First-principles data

* 3C-SiC, Fe substitutional on Si, 3C polytype, charge 0, spin 2, about C3v symmetry, nucleus: Fe with 4 C at 1.97 to 1.99 Å, part of the defect and with the most spin: r2SCAN on HSE06 geometries (remark: may be spin-contaminated) local spin population from Voronoi analysis 3.346 electrons
* m-HfO2, S–vacancy complex (S(O)–V(O)), charge -1, spin 1/2, on the O site with 3 Hf at a mean 2.08 Å and the O site with 3 Hf at a mean 2.08 Å, about C1 symmetry, nucleus: Hf with 6 O at 2.03 to 2.30 Å and 1 S at 3.32 Å, 3.87 Å from the atom with the most spin: HSE (remark: this charge is never the stable one) local spin population from Voronoi analysis -0.026 electrons, site-projected net spin of s character (PAW sphere) -0.001 electrons, p-projected spin magnetization within the atom's PAW sphere -0.001 electrons, integrated d spin density inside the atomic PAW sphere -0.015 electrons